Simulation summary

- AuMgCuZn (F-43m): r2SCAN meta-GGA mean atomic volume 15.0 A^3/atom
- YNiAuZn (R3m), biaxially strained by +2.25% in the (0001) plane: DFT-LDA (remark: without LO-TO splitting) top zone-centre optical mode 210 cm^-1
- LaIn (Cmcm): DFT (PBEsol) mean atomic volume 31.6 A^3/atom
- SrPb3Ga4O10 (P1): CAM-B3LYP calculated E_g^dir 5.454 eV
- BeZnTe2 (Pmn21), under uniaxial strain of +1.2% in the [001] direction: r2SCAN meta-GGA calculated E_g^dir 2.336 eV
- Ag8TeF6 (R-3): DFT (PBEsol) formation enthalpy -0.77 eV per atom
- La2SrSnO6 (R-3): DFT (PBEsol) (remark: without LO-TO splitting) top zone-centre optical mode 604 cm^-1
- ScZrNi2 (Amm2): SevenNet-l3i5 (machine-learned potential) Hill-averaged shear modulus G_H 22.20 GPa, E_VRH 62.57 GPa, isotropic Poisson ratio (VRH) 0.409, polycrystalline P-wave velocity 4.804 km s⁻¹, isotropic aggregate V_S 1.884 km s⁻¹, Θ_D (elastic) 248.1 K
- KIF2 (P63/mmc): PET-MAD-S 1.6 (machine-learned potential) mean atomic volume 26.1 A^3/atom
- Al3BPAsSb2 (Amm2): r2SCAN meta-GGA formation enthalpy -0.09 eV per atom
- PtB2 (Pmmn): HSE06 hybrid DFT (remark: doubtful: it includes the strain energy of another functional's geometry) formation enthalpy 0.17 eV per atom
- Cd3Zn2Se3STe (Cm), under uniaxial strain of +2% in the [010] direction: r2SCAN meta-GGA calculated band gap 0.99 eV
- Li4Be4AsP3 (Imm2): DFT (PBEsol) formation enthalpy -0.52 eV per atom
- InGa2B2As5 (R3m): DFT (PBEsol) bulk modulus K 78 GPa
- Y2Ru2Zn (Immm), +3.6% shear deformation between [010] and [100]: DFT-LDA electronic DOS in a window of about ±0.2 eV centered on the Fermi energy 0.811 states/eV per atom, strain energy 3.378 meV/atom, shear stress component 1.653 GPa
- Li2ZnGeS2Se2 (C2): DFT (PBEsol) (remark: doubtful) electron effective mass m* 0.22 m0
- Zn3AlO4 (I-42m): r2SCAN meta-GGA density ρ 5.064 g/cm3, mean nearest-neighbor separation 1.885 Å, lattice parameter a 4.561 Å, c lattice constant 9.053 Å, Al-site bond length averaged over the 4 nearest neighbours 1.794 Å
- ordered Si0.5Ge0.375Sn0.125 (Cm), biaxially strained by -3% in the (001) plane: HSEsol mean atomic volume 22.0 A^3/atom
- CdPbF6 (R-3), at the lattice parameters of MgPbF6: SevenNet-0 (machine-learned potential) minimum optical phonon frequency ω_min at the Γ point (imaginary modes negative) 88.33 cm^-1
- LaNiO4 (P-1), -2% uniaxial strain along [001]: PET-OMat-S (machine-learned potential) mean atomic volume 13.1 A^3/atom
- Mg2Si2PSbAs2 (C2), +1.5% biaxial strain in the (001) plane: DFT (PBEsol) strain energy 3.355 meV/atom, average in-plane stress (σ_xx + σ_yy)/2 (tensile > 0) 1.476 GPa
- Ga2At3 (I41/amd): PET-MAD-S 1.6 (machine-learned potential) formation enthalpy -0.28 eV per atom
- Cu3Ni (Fm-3m): DFT-LDA electronic DOS in a window of about ±0.2 eV centered on the Fermi energy 0.390 states/eV per atom, mean Fermi velocity ⟨v_F⟩ 6.180 10⁵ m/s
- YTiO (P4/nmm): HSE06 hybrid DFT (remark: without LO-TO splitting) top zone-centre optical mode 353 cm^-1